Computed values

Crystal & Space group & Case & Functional & Remark & Isotropic ¹⁷⁵Lu hyperfine coupling a [MHz] & Axial ¹⁷⁵Lu hyperfine coupling b (A∥ = a + 2b) [MHz] \\
\hline
monoclinic HfO2 & P21/c & In on Hf's site next to Lu on Hf's site, charge -1, spin 1/2, about C1 symmetry, nucleus: Lu with 7 O at 2.15 to 2.30 Å, part of the defect, 2.23 Å from the atom with the most spin & r²SCAN on HSE06 geometries & this charge is never the stable one; the isotropic part lacks core polarization & -24.7 & 2.28 \\